Computed values

Compound; Space group; Theory; Result
Sn5Te6; R-3m; HSE06 with spin-orbit coupling; "Eg (HSE06+SOC) 0.00 eV; HSE06 topologically non-trivial gap 0.00 eV"
Bi3InS6; P21/m; HSE06 with spin-orbit coupling; "Eg (HSE06+SOC) 1.40 eV; E_inv (HSE06, negative for inverted bands) 1.45 eV; HSE06 topologically non-trivial gap 0.00 eV"